Simulation summary

PET-OMat-S (machine-learned potential) predicts that Tl2RuCl2Br4 [C2/m] has a volume of 30.7 Å³/atom.
r2SCAN meta-GGA predicts that a neutral zirconium vacancy defect (Vac(Zr)) in Hf3Zr3CoSb2 [P-62m] (relative to the pure elements, supercell of 27 atoms) has a formation energy of 3.02 eV.
PET-OMAD-S (machine-learned potential) predicts that ordered Mg0.25Cd0.5Zn0.25Te0.5S0.5 [Cmm2] has a bulk modulus of 49 GPa.
HSE06 hybrid DFT predicts that a phosphorus-on-sulfur substitution (P(S)) (site 1 of 2) in ordered CdS0.6Se0.4 [Cm] (1 in every 9 substituted) has a computed widest gap near the Fermi level of 1.268 eV and a computed gap between filled and empty levels of 0.000 eV.
DFT (PBEsol) gives the fluorite NpO2 (110) surface (film 5.6 angstroms in thickness) a largest spin moment on one atom of 2.610 μB.
rMS-RPBEl gives the (010) surface of Cs2PbSbH [P21/m] (13.9 Å film) an ionization energy of 2.43 eV.
r2SCAN meta-GGA gives the PbFe2HfO6 (010) surface [Pmn2_1] (film 11.1 angstroms in thickness) (remark: not the ground state) a net magnetic moment of 1.00 μB/atom.
r²SCAN+D3(BJ)-ATM gives an iodine-on-tellurium substitution (I(Te)) (4-fold site) in K6InTe4Cl [P6_3mc] (1 in every 8 substituted) a net spin moment of the cell of 1 μB and a largest spin moment on one atom of 0.248 μB.
DFT-LDA gives Hf3GeCN [P-3m1] a density of states within about 0.4 eV of the Fermi level of 0.317 states/eV per atom.
HSE06 hybrid DFT gives a (111) thin film of TiRh3 (thickness ≈ 13 Å, Zn substituted for the outermost Rh) a computed band gap of 0.00 eV.
HSE03 predicts that Sc3AgZn8 [P3m1] has a volume of 16.7 Å³/atom.
DFT (PBEsol) predicts that Sr6Hf6HO17 [I422] (remark: doubtful: the moment doesn't fit the electron count, so bands are partly filled on this k-mesh) has a largest spin moment on one atom of 0.048 μB.